Task: estimate the rev-vdW-DF2 result for H* on Al/Co-terminated CoAl(110) bearing 14.3 Al* per nm² (A = 0.91 nm²).
Answer: shortest bond from adsorbate H to surface Al 1.60 Å

Q: What does rev-vdW-DF2 give for the AlH(CH3)2 adsorbate on the Al termination of θ-CuAl2(001) with an existing chlorine adlayer of 9.6 atoms nm⁻² (A = 1.46 nm²) (remark: the surface itself rearranges; the layer rearranges into a higher form than its reference, and a lower one may exist; the layer has a lower arrangement that the search missed; may include a further rebuilding of the surface)?
A: The shortest bond from adsorbate H to surface Al is 1.70 Å, the Al-C bond length within the adsorbate is 1.95 Å and the Al-H bond length within the adsorbate is 1.77 Å.